First-principles data

Within r2SCAN, Ag2BeSnS4 [I-4] is found to have an E$_{g}$ (r2SCAN, no SOC) of 1.41 eV.

Be$_{5}$Ir [F$\bar{4}$3m] was studied in r2SCAN, where its L* equals 58, its a* equals -12, its CIELAB b* equals -12 and its C* (CIELAB color) equals 17.

Cu$_{2}$Mg$_{4}$Y [Cmmm] was studied in r2SCAN, where its shortest Cu–Cu distance equals 2.35 Å, its shortest Mg–Cu bond length equals 2.67 Å and its shortest Y–Cu bond length equals 3.16 Å.

Ag$_{2}$Pt$_{5}$Pd$_{4}$ [C2/m] was studied in r2SCAN, where its absorptive part ε$_{2}$ of the interband dielectric function averaged from 800 to 2500 nm equals 70.

Mn$_{3}$Sr$_{5}$O$_{12}$F [P6$_{3}$/m] was studied in r2SCAN+U, where its E$_{f}$ equals -2.59 eV/atom.

Within r2SCAN, InAg$_{2}$Mg [P6$_{3}$/mmc] is found to have a silver 4d occupation number per atom of 9.8, a centre of gravity of the occupied Ag 4d states with respect to the Fermi energy of -5.31 eV, an indium 5s occupation number per atom of 1.5, a centre of gravity of the occupied In 5s states with respect to the Fermi energy of -5.73 eV, an indium 5p occupation number per atom of 2.8 and a centre of gravity of the occupied In 5p states with respect to the Fermi energy of -2.85 eV.

AuPd$_{3}$Ba$_{4}$ [Pmm2] was studied in r2SCAN (remark: metallic, and in good metals electrons carry most of the heat), where its K/G equals 2.26, its longitudinal elastic wave velocity (v$_{l}$) equals 2.75 km s⁻¹, its shear-wave speed c$_{s}$ equals 1.45 km s⁻¹, its Debye sound velocity v$_{D}$ equals 1.62 km s⁻¹, its Debye temperature θ$_{D}$ equals 153 K and its minimum phonon thermal conductivity equals 0.32 W/m-K.

Within r2SCAN+U, Li$_{6}$NiFeC$_{2}$O$_{14}$P$_{2}$ [Pm] is found to have an E_above_hull of 52 meV/atom and a theoretical density of 2.96 g/cc.

C8H8Br2O6 [P21/c] was studied in r2SCAN+rVV10, where its E_above_hull equals 161 meV/atom, its cohesive energy equals 4.77 eV/atom and its theoretical density equals 2.30 g/cc.

Within r2SCAN, ZnEuAsH [P3m1] is found to have a shortest Zn–H bond length of 1.73 Å, a shortest Eu–H bond length of 2.44 Å and a shortest Zn–As bond length of 2.46 Å.

TaY$_{2}$La$_{3}$N$_{6}$ [C2/m] was studied in r2SCAN, where its density of states at the Fermi level with spin-orbit coupling equals 0.23 per eV per atom and its atomization energy per atom with SOC equals 6.28 eV/atom.

InPd$_{2}$La$_{5}$ [I4/mcm] was studied in r2SCAN, where its volume dependence of the magnetic moment, ∂ln m/∂ln V equals 6.14 and its modulus of hydrostatic compression equals 45.3 GPa.

BiSnRh$_{2}$ [Pmc2$_{1}$] was studied in r2SCAN, where its absorptive part ε$_{2}$ of the interband dielectric function averaged from 800 to 2500 nm equals 32.

Within r2SCAN+U, LiFeCO$_{7}$S [P2$_{1}$] is found to have an E$_{f}$ of -1.69 eV/atom.

Within r2SCAN, Ga$_{3}$ZnMg$_{3}$Ge$_{2}$ [P$\bar{6}$2m] is found to have a L* of 84, an a* of 2, a CIELAB b* of -8 and a C* (CIELAB color) of 8.

nickel gallium sulfide (NiGa$_{2}$S$_{4}$) [C2] was studied in r2SCAN shifted to the HSE06 gap, where its theoretical excess of the optical onset over the energy gap equals 0.24 eV, its photon energy at which the direct absorption coefficient reaches 10 μm⁻¹ equals 2.91 eV, its direct-transition absorption coefficient α(589 nm) equals 0.00 per μm and its photovoltaic efficiency limit of a 0.5 μm film from direct optical transitions equals 12.1 %.

Nb2SiTe4 [P2/m] was studied in r2SCAN+rVV10, where its E$_{f}$ equals -0.52 eV/atom.

Within r2SCAN+rVV10, C$_{12}$H$_{10}$Br$_{2}$ [C2/c] is found to have an effective mass of electrons of 5.30 m₀.

Ca$_{5}$SiO$_{12}$As$_{2}$ [P2$_{1}$2$_{1}$2$_{1}$] was studied in r2SCAN shifted to the HSE06 gap, where its real part of the refractive index for E ∥ a at 589 nm equals 1.71, its refractive index n along [010] at λ = 589 nm equals 1.71 and its refractive index for 589 nm light polarised parallel to the c-axis equals 1.72.

Within r2SCAN+rVV10, C$_{12}$H$_{8}$F$_{3}$N$_{3}$O [P$\bar{1}$] is found to have an effective mass of electrons of 16.00 m₀.

TbPdSn [Pnma] was studied in r2SCAN, where its terbium 5d density of states at the Fermi energy per eV per terbium atom equals 0.58, its palladium 4d density of states at the Fermi energy per eV per palladium atom equals 0.22, its tin 5s density of states at the Fermi energy per eV per tin atom equals 0.023 and its tin 5p density of states at the Fermi energy per eV per tin atom equals 0.45.

Ba3Sr2Ca2In4 [P-3m1] was studied in r2SCAN, where its volume equals 40.3 Å³ per atom.

Within r2SCAN, AuPd$_{7}$Mg$_{4}$ [P$\bar{1}$] is found to have a plasma energy ħω_p of 5.20 eV, a v$_{F}$,rms of 6.81 ×10⁵ m/s, a product of resistivity and mean free path of 13.1 ×10⁻¹⁶ Ω m², a smallest principal plasma frequency of 4.57 eV, a maximum Drude plasma frequency of 5.71 eV and a resistivity scaling figure of merit ρλ for the best axis of 11.0 ×10⁻¹⁶ Ω m².

Within r2SCAN shifted to the HSE06 gap, Na4U3MoN8 [R-3m] is found to have a zero-frequency electronic refractive index of 2.89, an optical permittivity ε$_{opt}$ of 8.38, a n at 589 nm of 2.50, a zero-frequency electronic birefringence Δn(0) of 1.054, a birefringence at 589 nm of 0.569 and a photon energy at which the direct absorption coefficient reaches 1 μm⁻¹ of 1.57 eV.

AcCuTeO6 [P312] was studied in HSE06, where its theoretical direct gap E$_{g}$^dir equals 2.94 eV and its theoretical SOC-corrected band gap equals 2.82 eV.

RhBa$_{6}$N$_{2}$Br$_{3}$ [C2/m] was studied in r2SCAN+rVV10, where its E_above_hull equals 0.0 meV/atom, its cohesive energy equals 4.14 eV/atom and its theoretical density equals 5.44 g/cc.

Within r2SCAN, Y6Si5 [Ibam] is found to have a real permittivity ε′ at 633 nm of 4.8 and an ε$_{2}$ at 633 nm of 18.

Within r2SCAN, RuNb$_{4}$Ta$_{5}$ [P4/mmm] is found to have a theoretical SOC-corrected band gap of 0.00 eV.

Within r2SCAN+rVV10, C$_{11}$H$_{14}$ClNO$_{3}$S [P$\bar{1}$] is found to have a nitrogen 2p occupation number per atom of 4.1, a DOS-weighted average of E − E$_{VBM}$ over occupied N 2p states of -5.52 eV, a sulfur 3p occupation number per atom of 1.6, a DOS-weighted average of E − E$_{VBM}$ over occupied S 3p states of -7.46 eV, a chlorine 3p occupation number per atom of 5.0 and a DOS-weighted average of E − E$_{VBM}$ over occupied Cl 3p states of -2.80 eV.

Tl$_{3}$AsPo$_{3}$ [R3m] was studied in r2SCAN+rVV10, where its absorption cross section per unit volume of a small sphere in water from 400 to 700 nm equals 10 μm²/μm³ and its absorption cross section per unit volume of a small sphere in water from 700 to 1350 nm equals 2.5 μm²/μm³.

LuRb$_{6}$S$_{4}$ [P6$_{3}$mc] was studied in r2SCAN+rVV10, where its volume equals 35.7 Å³ per atom.

Within r2SCAN, GaZn$_{3}$Ir$_{2}$Sr$_{2}$ [Cm] is found to have an elastic modulus c$_{11}$ of 86.8 GPa, an elastic modulus c$_{12}$ of 29.7 GPa, an elastic modulus c$_{13}$ of 32.2 GPa, an elastic modulus c$_{22}$ of 118 GPa, an elastic modulus c$_{23}$ of 59.6 GPa and an elastic modulus c$_{33}$ of 76.6 GPa.